HSE06 predicts that tetragonal Pt₂Ti₂SiGe in P4̄m2 (remark: doubtful: it includes the strain energy of another functional's geometry) has a formation energy referenced to the F4̄3m phases of TiPtGe and TiPtSi of -0.551 meV/atom.